{"formula": "a-In-Ga-O (cation ratio In:Ga = 1:2)", "case": "In atom (bonded to 6 O at 2.10 to 2.39 Å), pristine, quenched model 7", "xc": "r2SCAN with semicore states", "remark": "such values missed their lab check, which had only other elements; a learned potential made the glass", "quadrupole coupling C_Q of ¹¹⁵In [MHz]": 161}
{"formula": "amorphous In-Ga-Zn oxide (In:Ga:Zn = 5:1:6)", "case": "In atom (bonded to 5 O; 2.61 Å from the defect) at an O vacancy with one H 2.5 Å away (charge -1; as H on metal; the missing O was bonded to 2 In and 2 Zn; the metals nearest to the vacant site are In at 1.6 Å, In at 1.9 Å, In at 2.5 Å, Zn at 2.5 Å and Zn at 2.8 Å)", "xc": "HSE06 on r2SCAN geometries", "remark": "such values missed their lab check, which had only other elements; a learned potential made the glass; it may ionize in a larger cell; metals trap two of the electrons, and in HSE06 such forms are almost never as stable as charge +1; includes a lasting rearrangement of the glass", "quadrupole coupling C_Q of ¹¹⁵In [MHz]": -171}
{"formula": "In-Ga-Zn oxide (amorphous, 2:1:1 metal atomic ratio)", "case": "In atom (bonded to 5 O; 3.80 Å from the defect) at an O vacancy holding one H (charge -1; as H on metal; the missing O was bonded to 2 In and 1 Ga; nearest metals In at 2.0 Å, In at 2.1 Å, Ga at 2.1 Å, Zn at 2.7 Å and Zn at 3.2 Å)", "xc": "HSE06 on r2SCAN geometries", "remark": "such values missed their lab check, which had only other elements; a learned potential made the glass; it may ionize in a larger cell; metals trap two of the electrons, and in HSE06 such forms are almost never as stable as charge +1; the sign means little, as η is near 1", "quadrupole coupling C_Q of ¹¹⁵In [MHz]": -316}
{"formula": "a-In-Zn-O (cation ratio In:Zn = 5:1)", "case": "In atom (bonded to 4 O and 1 H; to 5 O without the defect; 2.00 Å from the defect) at an O vacancy holding one H (charge +1; as H on metal; the missing O was bonded to 2 In and 1 Zn; nearest metals Zn at 1.9 Å, In at 2.2 Å, In at 2.5 Å, Zn at 3.2 Å and In at 3.2 Å)", "xc": "LAK on r2SCAN geometries", "remark": "such values missed their lab check, which had only other elements; a learned potential made the glass", "quadrupole coupling C_Q of ¹¹⁵In [MHz]": -200}
{"formula": "non-crystalline InGaZnO₄ formed by cooling at 3 kelvin per picosecond", "case": "In atom (bonded to 5 O; 3.53 Å from the defect) at an O vacancy holding one H (charge -1; as H on metal; the missing O was bonded to 2 In and 1 Zn; nearest metals In at 1.8 Å, In at 1.9 Å, Zn at 2.2 Å, Ga at 3.3 Å and Zn at 3.5 Å)", "xc": "r²SCAN", "remark": "such values missed their lab check, which had only other elements; a learned potential made the glass; it may ionize in a larger cell; metals trap two of the electrons, and in HSE06 such forms are almost never as stable as charge +1", "quadrupole coupling C_Q of ¹¹⁵In [MHz]": 273, "field-gradient asymmetry η": 0.37}
{"formula": "a-In-Zn-O (cation ratio In:Zn = 2:1)", "case": "In atom (bonded to 6 O; 3.93 Å from the defect) at an O vacancy (charge +2; the missing O was bonded to 4 In; nearest metals In at 2.4 Å, In at 2.4 Å, In at 2.7 Å, In at 2.9 Å and Zn at 3.6 Å)", "xc": "HSE06 on r2SCAN geometries", "remark": "such values missed their lab check, which had only other elements; a learned potential made the glass", "quadrupole coupling C_Q of ¹¹⁵In [MHz]": -369}
{"formula": "amorphous In-Ga-Zn oxide (In:Ga:Zn = 4:1:1)", "case": "In atom (bonded to 6 O at 2.12 to 2.31 Å), defect-free, quenched sample 6", "xc": "r2SCAN with semicore states", "remark": "such values missed their lab check, which had only other elements; a learned potential made the glass", "quadrupole coupling C_Q of ¹¹⁵In [MHz]": 141}
{"formula": "amorphous In-Zn oxide (In:Zn = 1:1)", "case": "In atom (bonded to 6 O at 2.10 to 2.27 Å), defect-free, quenched sample 5", "xc": "LAK on r2SCAN geometries", "remark": "such values missed their lab check, which had only other elements; a learned potential made the glass", "quadrupole coupling C_Q of ¹¹⁵In [MHz]": -117}
{"formula": "amorphous In-Zn oxide (In:Zn = 1:2)", "case": "In atom (bonded to 5 O; 3.93 Å from the defect) at interstitial H (charge -1; as H on metal; nearest metals Zn at 1.7 Å, Zn at 1.8 Å, In at 2.9 Å, Zn at 3.0 Å and Zn at 3.2 Å)", "xc": "HSE06 on r2SCAN geometries", "remark": "such values missed their lab check, which had only other elements; a learned potential made the glass; usually not the lowest form at this charge; the sign means little, as η is near 1", "quadrupole coupling C_Q of ¹¹⁵In [MHz]": -156}
{"formula": "In-Ga-Zn oxide (amorphous, 2:1:3 metal atomic ratio)", "case": "In atom (bonded to 6 O; 3.63 Å from the defect) at two interstitial H from a split H2 (charge 0; as one H on metal and a hydroxyl; the metals nearest to either H are Zn at 1.7 Å, Zn at 1.8 Å, Zn at 2.2 Å, In at 2.6 Å and In at 2.8 Å)", "xc": "r²SCAN", "remark": "such values missed their lab check, which had only other elements; a learned potential made the glass", "quadrupole coupling C_Q of ¹¹⁵In [MHz]": 95, "field-gradient asymmetry η": 0.74}
{"formula": "a-In-Ga-O (cation ratio In:Ga = 2:1)", "case": "In atom (bonded to 5 O; to 6 O without the defect; 3.63 Å from the defect) at interstitial H (charge -1; as H on metal; nearest metals In at 1.8 Å, In at 2.0 Å, In at 3.0 Å, In at 3.4 Å and Ga at 3.5 Å)", "xc": "LAK on r2SCAN geometries", "remark": "such values missed their lab check, which had only other elements; a learned potential made the glass; usually not the lowest form at this charge; includes a lasting rearrangement of the glass", "quadrupole coupling C_Q of ¹¹⁵In [MHz]": 327}
{"formula": "In-Ga-Zn oxide (amorphous, 3:1:1 metal atomic ratio)", "case": "In atom (bonded to 5 O; 3.98 Å from the defect) at interstitial H (charge -1; as H on metal; nearest metals Zn at 1.6 Å, In at 2.0 Å, In at 2.7 Å, Ga at 3.1 Å and In at 3.4 Å)", "xc": "HSE06 on r2SCAN geometries", "remark": "such values missed their lab check, which had only other elements; a learned potential made the glass; usually not the lowest form at this charge", "quadrupole coupling C_Q of ¹¹⁵In [MHz]": 336}
{"formula": "In-Ga-Zn oxide (amorphous, 2:3:1 metal atomic ratio)", "case": "In atom (bonded to 5 O; 3.73 Å from the defect) at an O vacancy holding one H (charge +1; as H on metal; the missing O was bonded to 2 In, 1 Ga and 1 Zn; nearest metals Ga at 2.1 Å, In at 2.2 Å, Zn at 2.3 Å, In at 2.9 Å and Ga at 3.5 Å)", "xc": "HSE06 on r2SCAN geometries", "remark": "such values missed their lab check, which had only other elements; a learned potential made the glass", "quadrupole coupling C_Q of ¹¹⁵In [MHz]": -240}
{"formula": "In-Ga-Zn oxide (amorphous, 10:1:1 metal atomic ratio)", "case": "In atom (bonded to 5 O; 2.98 Å from the defect) at an O vacancy holding two H (charge 0; as two H on metals; the missing O was bonded to 2 In and 1 Ga; nearest metals In at 1.8 Å, In at 2.1 Å, Ga at 2.9 Å, In at 3.2 Å and In at 3.5 Å)", "xc": "LAK on r2SCAN geometries", "remark": "such values missed their lab check, which had only other elements; a learned potential made the glass", "quadrupole coupling C_Q of ¹¹⁵In [MHz]": 232}
{"formula": "In-Ga-Zn oxide (amorphous, 1:1:4 metal atomic ratio)", "case": "In atom (with a share of the trapped electrons; neighbours O at 2.07, 2.18, 2.41, 2.46 and 2.55 Å; nearest metal In at 2.94 Å; 3.82 Å from the defect) at interstitial H (charge -1; as a hydroxyl; nearest metals Zn at 2.5 Å, Zn at 2.5 Å, Zn at 2.5 Å, Zn at 2.8 Å and Ga at 3.2 Å)", "xc": "HSE06 on r2SCAN geometries", "remark": "such values missed their lab check, which had only other elements; a learned potential made the glass; it may ionize in a larger cell; metals trap two of the electrons, and in HSE06 such forms are almost never as stable as charge +1", "quadrupole coupling C_Q of ¹¹⁵In [MHz]": -385, "field-gradient asymmetry η": 0.53}
{"formula": "In-Ga-Zn oxide (amorphous, 1:4:1 metal atomic ratio)", "case": "In atom (bonded to 6 O; 3.63 Å from the defect) at an O vacancy holding one H (charge -1; as H on metal; the missing O was bonded to 1 In and 2 Ga; nearest metals Ga at 1.8 Å, Ga at 2.0 Å, In at 2.5 Å, Zn at 3.3 Å and Ga at 3.4 Å)", "xc": "r²SCAN", "remark": "such values missed their lab check, which had only other elements; a learned potential made the glass; it may ionize in a larger cell; metals trap two of the electrons, and in HSE06 such forms are almost never as stable as charge +1", "quadrupole coupling C_Q of ¹¹⁵In [MHz]": 156, "field-gradient asymmetry η": 0.40}
{"formula": "a-In-Ga-O (cation ratio In:Ga = 3:1)", "case": "In atom (bonded to 5 O; 3.69 Å from the defect) at interstitial H (charge -1; as H on metal; nearest metals In at 1.8 Å, In at 1.9 Å, In at 2.9 Å, In at 3.2 Å and In at 3.3 Å)", "xc": "HSE06 on r2SCAN geometries", "remark": "such values missed their lab check, which had only other elements; a learned potential made the glass; usually not the lowest form at this charge", "quadrupole coupling C_Q of ¹¹⁵In [MHz]": 271}
{"formula": "non-crystalline In₂O₃", "case": "In atom (bonded to 6 O; 3.70 Å from the defect) at an O vacancy holding two H (charge +2; as one H on metal and a hydroxyl; the missing O was bonded to 3 In; nearest metals In at 2.2 Å, In at 2.3 Å, In at 2.4 Å, In at 3.2 Å and In at 3.2 Å)", "xc": "LAK on r2SCAN geometries", "remark": "such values missed their lab check, which had only other elements; a learned potential made the glass", "quadrupole coupling C_Q of ¹¹⁵In [MHz]": -112}
{"formula": "In-Ga-Zn oxide (amorphous, 3:1:2 metal atomic ratio)", "case": "In atom (bonded to 5 O; 3.92 Å from the defect) at an O vacancy holding two H (charge +2; as one H on metal and a hydroxyl; the missing O was bonded to 4 In; nearest metals In at 2.1 Å, In at 2.3 Å, In at 2.3 Å, In at 2.6 Å and Ga at 3.5 Å)", "xc": "r²SCAN", "remark": "such values missed their lab check, which had only other elements; a learned potential made the glass", "quadrupole coupling C_Q of ¹¹⁵In [MHz]": -191, "field-gradient asymmetry η": 0.60}
{"formula": "a-In-Ga-O (cation ratio In:Ga = 1:5)", "case": "In atom (bonded to 5 O; 3.88 Å from the defect) at an O vacancy holding two H (charge 0; as two H on metals; the missing O was bonded to 3 Ga; nearest metals Ga at 2.0 Å, Ga at 2.1 Å, Ga at 2.5 Å, Ga at 3.4 Å and In at 3.5 Å)", "xc": "HSE06 on r2SCAN geometries", "remark": "such values missed their lab check, which had only other elements; a learned potential made the glass", "quadrupole coupling C_Q of ¹¹⁵In [MHz]": -314}
{"formula": "amorphous In-Zn oxide (In:Zn = 1:3)", "case": "In atom (bonded to 6 O; 2.46 Å from the defect) at interstitial H (charge +1; as a hydroxyl; nearest metals Zn at 2.4 Å, In at 2.5 Å, Zn at 2.5 Å, In at 2.6 Å and Zn at 3.0 Å)", "xc": "r²SCAN", "remark": "such values missed their lab check, which had only other elements; a learned potential made the glass", "quadrupole coupling C_Q of ¹¹⁵In [MHz]": 224, "field-gradient asymmetry η": 0.39}
{"formula": "amorphous In-Ga-Zn oxide (In:Ga:Zn = 3:2:1)", "case": "In atom (bonded to 5 O; 3.59 Å from the defect) at interstitial H (charge +1; as a hydroxyl; nearest metals Zn at 2.4 Å, Ga at 2.5 Å, Zn at 2.5 Å, In at 2.9 Å and In at 3.1 Å)", "xc": "r²SCAN", "remark": "such values missed their lab check, which had only other elements; a learned potential made the glass", "quadrupole coupling C_Q of ¹¹⁵In [MHz]": 283, "field-gradient asymmetry η": 0.55}
{"formula": "In-Ga-Zn oxide (amorphous, 1:2:1 metal atomic ratio)", "case": "In atom (bonded to 5 O at 2.15 to 2.22 Å), pristine, quenched model 7", "xc": "r2SCAN with semicore states", "remark": "such values missed their lab check, which had only other elements; a learned potential made the glass", "quadrupole coupling C_Q of ¹¹⁵In [MHz]": -168}
{"formula": "a-In-Ga-O (cation ratio In:Ga = 1:1)", "case": "In atom (bonded to 6 O; 3.88 Å from the defect) at an O vacancy (charge 0; the missing O was bonded to 1 In and 2 Ga; nearest metals In at 1.5 Å, Ga at 1.8 Å, Ga at 2.5 Å, Ga at 3.0 Å and Ga at 3.6 Å)", "xc": "HSE06 on r2SCAN geometries", "remark": "such values missed their lab check, which had only other elements; a learned potential made the glass", "quadrupole coupling C_Q of ¹¹⁵In [MHz]": 244}